r²SCAN predicts that orthorhombic NiIr$_5$ (#38) has a longest distance from Ir to its first shell of neighbours of 2.775 Å.

r²SCAN gives orthorhombic Ga$_4$PtIrSr$_2$ (#38) (-0.75% biaxial strain in the (001) plane) a longest distance from Ir to its first shell of neighbours of 2.550 Å and a strain normal to the (001) plane of 0.622 %.